First-principles data

Q: What does LDA give for Au2MnGeSe4 (I-42m)?
A: The near-Fermi-level density of states (DOS, window half-width ≈ 0.2 eV) is 0.236 states/eV per atom, the degree of spin polarisation around E_F is 24.13 % and the largest single-site spin moment (m_max) is 4.051 μB.